Calculated properties

Within PBE+SOC, Cu$_{10}$ScSr in P6/mmm (at 4 GPa) is found to have a DOS near E$_F$ (about ±0.4 eV) of 0.491 states/eV per atom.

Within LAK, HfNTa in Pm (Pm order with 42% unlike pairs) is found to have a DOS near E$_F$ (about ±0.4 eV) of 0.292 states/eV per atom.

NbWTa2S3Te3Se2 in P3m1 (-2% biaxial strain in the (0001) plane) was studied in r²SCAN, where its DOS near E$_F$ (about ±0.4 eV) equals 0.628 states/eV per atom.

Within rev-vdW-DF2, MoReS$_3$Se in Pmm2 (+0.8% uniaxial strain along [010]) is found to have a DOS near E$_F$ (about ±0.4 eV) of 0.436 states/eV per atom, an E(ε) − E(0) of 0.104 meV per atom and a uniaxial stress (tension positive) of 0.381 GPa.

Within r²SCAN, C$_7$Ta$_6$W in C2/m is found to have a DOS near E$_F$ (about ±0.4 eV) of 0.333 states/eV per atom.

B$_5$InN$_3$P$_3$ in P3m1 was studied in DFT-LDA, where its DOS near E$_F$ (about ±0.4 eV) equals 0.096 states/eV per atom.

Within GGA-PBE, B$_2$Mo$_5$Si T2 phase (at 20 GPa) is found to have a DOS near E$_F$ (about ±0.4 eV) of 0.562 states/eV per atom.

Mo$_5$N$_8$W$_3$ in C2/m (+2% uniaxial strain along [001]) was studied in r²SCAN, where its DOS near E$_F$ (about ±0.4 eV) equals 0.419 states/eV per atom, its E(ε) − E(0) equals 5.427 meV per atom and its uniaxial stress (tension positive) equals 8.582 GPa.

Within PBE+D3(BJ), S$_7$SeSn$_2$W$_2$ in P3m1 is found to have a DOS near E$_F$ (about ±0.4 eV) of 0.174 states/eV per atom.

CrMo$_2$N$_6$Ta$_3$ in P3m1 (-0.5% biaxial strain in the (0001) plane) was studied in GGA-PBE, where its DOS near E$_F$ (about ±0.4 eV) equals 0.431 states/eV per atom.

FeNi2O4 in Fd-3m (-1.5% biaxial strain in the (001) plane) was studied in LDA (VWN) (remark: doubtful), where its DOS near E$_F$ (about ±0.4 eV) equals 0.750 states/eV per atom.

Within LAK, N$_6$Nb$_2$V$_3$Zr in P3m1 is found to have a DOS near E$_F$ (about ±0.4 eV) of 0.355 states/eV per atom.

Within PBE+D3(BJ), Hf$_4$S$_2$Se$_3$Te$_3$ in P3m1 (+2% uniaxial strain along [1-100], other dimensions held) is found to have a DOS near E$_F$ (about ±0.4 eV) of 0.181 states/eV per atom, an E(ε) − E(0) of 2.813 meV per atom and a uniaxial stress (tension positive) of 1.911 GPa.

Within GGA-PBE, C14 Fe$_2$Sc in P6$_3$/mmc is found to have a DOS near E$_F$ (about ±0.4 eV) of 0.916 states/eV per atom, a spin polarization near E$_F$ of 3.41 % and a highest spin moment of any atom of 1.690 μ_B.

Within GGA-PBEsol, CNTa$_4$ in P312 (+1.6% biaxial strain in the (11-20) plane) is found to have a DOS near E$_F$ (about ±0.4 eV) of 0.326 states/eV per atom, an E(ε) − E(0) of 10.04 meV per atom and an average in-plane normal stress (+ tensile, − compressive) of 7.598 GPa.

Within GGA-PBE, CuNi$_2$Sn in Pm$\bar{3}$m is found to have a DOS near E$_F$ (about ±0.4 eV) of 0.609 states/eV per atom and a relative energy vs. Fm$\bar{3}$m ordering of 106.6 meV per atom.